GGA-PBEsol gives the (001) surface of rock-salt SnSb (Fm-3m) (15.5 Å film) (remark: doubtful: it includes the strain energy of another functional's geometry) a specific surface energy of 0.37 J/m2.
GGA-PBEsol gives NaLiCrO4 (Cmcm) a mean Li–neighbor distance (4 nearest neighbors) of 2.015 Å.